Computed values

At the HSEsol level, Cs₂KAu₃P₂ in R-3m shows a calculated minimum vertical gap between the valence and conduction bands of 1.79 eV, a calculated fundamental gap including spin–orbit effects of 1.68 eV, a mass per unit volume of 6.49 g cm⁻³ and an E_hull (compound itself excluded from the hull) of 45 meV per atom.
At the r2SCAN level, Ca₂Ni₇ in R-3m shows a magnetic moment of 0.33 μB per atom.
At the r2SCAN level, KNaCuAs in Pmma shows a mass per unit volume of 3.41 g cm⁻³, an E_hull (compound itself excluded from the hull) of 38 meV per atom and an E_coh of 2.59 eV per atom.
At the r2SCAN+U+rVV10 level, MoReCl₇ in P2₁/c shows a volume per atom of 23.9 Å3/atom.
According to HSE06, TaTe₂Br₆ in C2/m has a calculated energy band gap of 1.37 eV.
At the PBEsol level, Y₂Ru₃Al in P6₃/mmc shows an E_f of -0.40 eV per atom.
At the r2SCAN level, Lu₂AsO₂ in Ibam shows a shear modulus of 30 GPa and a modulus of elasticity in tension of 80 GPa.
At the HSE06 level, CuAl₄As₃S₂ in I-4m2 shows a calculated energy band gap of 2.10 eV.
According to r2SCAN, Li₃AsSe₄ in Pmn2₁ has a mass per unit volume of 3.55 g cm⁻³ and an E_coh of 3.05 eV per atom.
At the HSEsol level, rubidium auride (RbAu) in P6₃/mmc shows a calculated energy band gap of 0.00 eV.
At the r2SCAN+U level, NaBiFe₂O₅ in P4/mmm shows a magnetic moment of 0.00 μB per atom.
At the DD-r2SCANH with spin-orbit coupling level, Na₂ZnTiO₄ in P2/c shows a minimum direct energy gap less the fundamental gap with the dielectric-dependent hybrid DD-r²SCANH of 0.04 eV.